DFT results

francium zinc phosphide Fr₄ZnP₂ [#166], lattice parameters set to Fr₄CdP₂ values by PET-MAD-S 1.6 (machine-learned potential) → C44 2.81 GPa, Poisson's ratio (Voigt–Reuss–Hill average) 0.376, polycrystalline longitudinal sound velocity 2.010 km/s, transverse elastic wave velocity in the polycrystal 0.895 km/s, θ_D^el 84.06 K